Simulation summary

We ran ωB97M-V//ωB97X-D3(BJ) on the gas-phase dissociative electron attachment e⁻ + InH(NMe2)2 → InH(NMe2)⁻ + NMe2 (remark: not checked against measurements) and found that its thermochemical threshold energy at 0 K is 0.83 eV.
We ran CCSD(T)//ωB97X-D3(BJ) on the gas-phase reaction e + MoI2 → MoI + I⁺ + 2e (remark: not checked against measurements; includes a large, rough spin-orbit shift) and found that its thermochemical threshold energy at 0 K is 12.79 eV.
We ran PBE0-D3(BJ)//ωB97X-D3(BJ) on the gas-phase dissociative ionization e⁻ + B(SMe)3 → B(SMe)2⁺ + SMe + 2 e⁻ (remark: not checked against measurements) and found that its thermochemical threshold energy at 0 K is 10.58 eV.
We ran r2SCAN-D4//ωB97X-D3(BJ) on the gas-phase ion-pair formation e⁻ + Ni(vtms)(CO)2 → Ni(vtms)(CO)⁻ + CO⁺ + e⁻ (vtms: vinyltrimethylsilane) (remark: not checked against measurements; the double hybrid and the other functionals disagree) and found that its thermochemical threshold energy at 0 K is 14.84 eV.
When the ionizing electron–Ir(PF3) collision yielding PF3⁺ + Ir + 2e in the gas phase is calculated with B2GP-PLYP-D3(BJ)//ωB97X-D3(BJ) (remark: not checked against measurements; includes a large, rough spin-orbit shift), the thermochemical threshold energy at 0 K is 14.04 eV.
We ran PBE0-D3(BJ)//ωB97X-D3(BJ) on dissociative electron capture by gaseous ScCl2I to give ScCl2 + I⁻ (remark: not checked against measurements) and found that its thermochemical threshold energy at 0 K is 0.80 eV.
When the gas-phase electron-impact dissociative ionization e + GaH2F → GaH2⁺ + F + 2e is calculated with ωB97M-V//ωB97X-D3(BJ) (remark: not checked against measurements), the thermochemical threshold energy at 0 K is 12.61 eV.
When dissociative electron capture by gaseous TaH4 to give TaH3 + H⁻ is calculated with PBE0-D3(BJ)//ωB97X-D3(BJ) (remark: not checked against measurements), the thermochemical threshold energy at 0 K is 2.32 eV.